First-principles data

The V_O defect in monoclinic zirconium(IV) oxide (charge +1, spin 1/2, on the O site with 3 Zr at a mean 2.09 Å, about C1 symmetry, nucleus: Zr with 6 O at 2.05 to 2.17 Å, 4.15 Å from the atom with the most spin) was studied in r2SCAN on HSE06 geometries (remark: hardly checked against measurements for such a metal; much of the isotropic part may be the PAW potential's error; the isotropic part is numerically unsure by about 3 MHz; the orbital term is left out, and may be large; the isotropic part lacks core polarization; in a test radical the isotropic part was over 25% off the all-electron value), where its isotropic component of the ⁹¹Zr hyperfine tensor equals -51.1 MHz.